Calculated properties

[r2SCAN] BaBiSb (space group P2_1/m), wavelength: 1550, thickness: 10: reflectance at 1550 nm = 43 %, quasi-static Q_LSPR (−ε1/ε2) at 1550 nm = 0.00, CIE 1976 lightness (L*) = 74, a* = -2, b* (yellowness/blueness) = 1, C* value in CIELAB colour space = 2